First-principles data

Pnma Co2Si(001) on P21/c As2Se3(010) by r²SCAN+rVV10 (remark: this method failed a lab check: work of separation) => work of separation 1.97 J/m²
cubic ZrIr₃(110) on an orthorhombic GdScO₃(100) substrate by r²SCAN+rVV10 (remark: this method failed a lab check: work of separation) => work of separation 2.20 J/m²
Zr5Si3 on AlN(0001) by r²SCAN with HSE06 band edges (remark: this method failed its lab check) => electron barrier 2.05 eV, hole barrier 3.56 eV
cubic V₃Sb(110) on a tetragonal BaTiO₃(110) substrate by r²SCAN+rVV10 => shortest distance across 1.85 Å
orthorhombic InPO₄(011) on an orthorhombic ZrO₂(100) substrate by r²SCAN+rVV10 => work of separation 1.36 J/m², shortest distance across 2.13 Å, interface dipole 0.11 eV
tetragonal ZrO₂(001)/rhombohedral GeTe(112̄0) stack by r²SCAN+rVV10 with HSE06 band edges => valence offset (film less substrate) -4.30 eV, conduction offset (film less substrate) 0.69 eV
Si₀.₆Ta₀.₄O₁.₆N₀.₄ in contact with 1L-WS₂ by r2SCAN meta-GGA (remark: a learned potential made the glass; this method failed its lab check) => insulator density 4.424 g/cm³, insulator's optical permittivity 3.121
HfIr3 on 3C-SiC(110) by r²SCAN with HSE06 band edges (remark: this method failed its lab check) => electron barrier 0.78 eV, hole barrier 1.44 eV